the gas-phase dissociative electron attachment e⁻ + POCl3 → POCl2 + Cl⁻ | ωB97M-V//ωB97X-D3(BJ) (remark: not checked against measurements) | thermochemical reaction threshold ΔE(0 K) 0.12 eV
gas-phase DEA reaction PtOBr2 + e⁻ → PtBr2 + O⁻ | B2GP-PLYP-D3(BJ)//ωB97X-D3(BJ) (remark: not checked against measurements; a ground state's spin is unsure) | thermochemical reaction threshold ΔE(0 K) 1.27 eV
the gas-phase dissociative ionization e⁻ + WO2I → WO2 + I⁺ + 2 e⁻ | CCSD(T)//ωB97X-D3(BJ) (remark: not checked against measurements; some of this molecule's thresholds have a large triples correction; includes a large, rough spin-orbit shift) | thermochemical reaction threshold ΔE(0 K) 13.61 eV
O atom elimination from TeOBr upon gas-phase electron capture to leave the TeBr⁻ anion | r2SCAN-D4//ωB97X-D3(BJ) (remark: not checked against measurements) | thermochemical reaction threshold ΔE(0 K) 1.54 eV
H-atom loss on electron ionization of gaseous SiHFBr2 (products: SiFBr2⁺ + H + 2 e⁻) | CCSD(T)//ωB97X-D3(BJ) (remark: not checked against measurements) | thermochemical reaction threshold ΔE(0 K) 11.81 eV
the gas-phase dissociative electron attachment e⁻ + C2F3Cl → C2F3 + Cl⁻, parent molecule: chlorotrifluoroethylene | ωB97M-V//ωB97X-D3(BJ) (remark: not checked against measurements) | thermochemical reaction threshold ΔE(0 K) 0.64 eV
the gas-phase dissociative ionization e⁻ + MgCl(OEt) → Mg(OEt) + Cl⁺ + 2 e⁻ | CCSD(T)//ωB97X-D3(BJ) (remark: not checked against measurements) | thermochemical reaction threshold ΔE(0 K) 17.70 eV
ion-pair production in the gas phase (e + Co(SiCl3)(CO)4 → Co(CO)4⁺ + SiCl3⁻ + e) | B2GP-PLYP-D3(BJ)//ωB97X-D3(BJ) (remark: not checked against measurements; the double hybrid and the other functionals disagree; a ground state's spin is unsure) | thermochemical reaction threshold ΔE(0 K) 9.16 eV
the gas-phase dissociative electron attachment e⁻ + RuCpEt(CO)2 → RuCp(CO)2 + C2H5⁻ | r2SCAN-D4//ωB97X-D3(BJ) (remark: not checked against measurements) | thermochemical reaction threshold ΔE(0 K) 2.48 eV
gas-phase ion-pair formation e⁻ + AlMe2(GeH3) → AlMe2⁺ + GeH3⁻ + e⁻ | ωB97M-V//ωB97X-D3(BJ) (remark: not checked against measurements) | thermochemical reaction threshold ΔE(0 K) 7.38 eV
gas-phase dissociative ionization e⁻ + TeMeCl → TeMe + Cl⁺ + 2 e⁻ | ωB97M-V//ωB97X-D3(BJ) (remark: not checked against measurements) | thermochemical reaction threshold ΔE(0 K) 15.59 eV
gas-phase dissociative electron attachment e⁻ + Nb(NtBu)Br2 → NbBr2⁻ + NtBu | PBE0-D3(BJ)//ωB97X-D3(BJ) (remark: not checked against measurements; a ground state's spin is unsure) | thermochemical reaction threshold ΔE(0 K) 3.56 eV
gas-phase dissociative ionization e⁻ + IrMeCl → IrCl⁺ + CH3 + 2 e⁻ | PBE0-D3(BJ)//ωB97X-D3(BJ) (remark: not checked against measurements; a ground state's spin is unsure) | thermochemical reaction threshold ΔE(0 K) 11.65 eV
Cl atom elimination from Ta(SiCl3)Cl4 upon gas-phase electron capture to leave the Ta(SiCl3)Cl3⁻ anion | r2SCAN-D4//ωB97X-D3(BJ) (remark: not checked against measurements) | thermochemical reaction threshold ΔE(0 K) 1.22 eV
the gas-phase dissociative ionization e⁻ + Ti(SiH3)4 → Ti(SiH3)3⁺ (rearranged) + SiH3 + 2 e⁻ | CCSD(T)//ωB97X-D3(BJ) (remark: not checked against measurements) | thermochemical reaction threshold ΔE(0 K) 7.58 eV
the gas-phase dissociative electron attachment e⁻ + Co(CO)(NO)(PF3) → Co(CO)(PF3)⁻ + NO | r2SCAN-D4//ωB97X-D3(BJ) (remark: not checked against measurements; a ground state's spin is unsure) | thermochemical reaction threshold ΔE(0 K) 1.48 eV
gas-phase ion-pair formation e⁻ + SbH2Et → SbH2⁻ + C2H5⁺ + e⁻ | r2SCAN-D4//ωB97X-D3(BJ) (remark: not checked against measurements) | thermochemical reaction threshold ΔE(0 K) 9.03 eV
gas-phase dissociative ionization e⁻ + TaEtCl4 → TaEtCl3 + Cl⁺ + 2 e⁻ | ωB97M-V//ωB97X-D3(BJ) (remark: not checked against measurements) | thermochemical reaction threshold ΔE(0 K) 16.77 eV
dissociative electron attachment to gas-phase B(NCO)3 forming NCO⁻ and B(NCO)2 | ωB97M-V//ωB97X-D3(BJ) (remark: not checked against measurements) | thermochemical reaction threshold ΔE(0 K) 2.22 eV
gas-phase dissociative electron attachment e⁻ + GaCl2(StBu) → GaCl(StBu) + Cl⁻ | PBE0-D3(BJ)//ωB97X-D3(BJ) (remark: not checked against measurements) | thermochemical reaction threshold ΔE(0 K) 0.63 eV
gas-phase ion-pair formation e⁻ + IrCp(NCMe) → IrCp⁻ + MeCN⁺ + e⁻, NCMe: acetonitrile | B2GP-PLYP-D3(BJ)//ωB97X-D3(BJ) (remark: not checked against measurements) | thermochemical reaction threshold ΔE(0 K) 12.83 eV
the gas-phase dissociative electron attachment e⁻ + GaMe2(OH) → GaMe2⁻ + OH | PBE0-D3(BJ)//ωB97X-D3(BJ) (remark: not checked against measurements) | thermochemical reaction threshold ΔE(0 K) 3.63 eV
the gas-phase dissociative electron attachment e⁻ + AsH2Et → AsHEt + H⁻ | CCSD(T)//ωB97X-D3(BJ) (remark: not checked against measurements) | thermochemical reaction threshold ΔE(0 K) 2.38 eV
the gas-phase dissociative electron attachment e⁻ + Si(OH)(OtBu) → Si(OH)⁻ + OtBu | ωB97M-V//ωB97X-D3(BJ) (remark: not checked against measurements) | thermochemical reaction threshold ΔE(0 K) 4.58 eV
gas-phase dissociative ionization e⁻ + GaHMeCl → GaMeCl + H⁺ + 2 e⁻ | B2GP-PLYP-D3(BJ)//ωB97X-D3(BJ) (remark: not checked against measurements) | thermochemical reaction threshold ΔE(0 K) 16.82 eV
the gas-phase dissociative ionization e⁻ + Bi(SH)3 → Bi(SH)2⁺ + SH + 2 e⁻ | r2SCAN-D4//ωB97X-D3(BJ) (remark: not checked against measurements) | thermochemical reaction threshold ΔE(0 K) 9.55 eV
BCl⁻ + NH3 channel of dissociative attachment to BCl(NH3) in the gas phase | PBE0-D3(BJ)//ωB97X-D3(BJ) (remark: not checked against measurements) | thermochemical reaction threshold ΔE(0 K) 0.26 eV
I atom elimination from POI upon gas-phase electron capture to leave the PO⁻ anion | CCSD(T)//ωB97X-D3(BJ) (remark: not checked against measurements) | thermochemical reaction threshold ΔE(0 K) 1.19 eV
the gas-phase ion-pair formation e⁻ + SnH2(NH2)2 → SnH2(NH2)⁺ + NH2⁻ + e⁻ | PBE0-D3(BJ)//ωB97X-D3(BJ) (remark: not checked against measurements) | thermochemical reaction threshold ΔE(0 K) 9.40 eV
gas-phase ion-pair dissociation e⁻ + AlF2Br → AlF2⁺ + Br⁻ + e⁻ | ωB97M-V//ωB97X-D3(BJ) (remark: not checked against measurements) | thermochemical reaction threshold ΔE(0 K) 9.61 eV
dissociative ionization of gaseous PbBr by electron impact to form Pb⁺ + Br + 2 e⁻ | ωB97M-V//ωB97X-D3(BJ) (remark: not checked against measurements) | thermochemical reaction threshold ΔE(0 K) 9.68 eV
dissociative electron capture by gaseous MoO2Cl2(OH2) to form atomic oxygen and MoOCl2(OH2)⁻ (a loose cluster of fragments) | ωB97M-V//ωB97X-D3(BJ) (remark: not checked against measurements) | thermochemical reaction threshold ΔE(0 K) 3.53 eV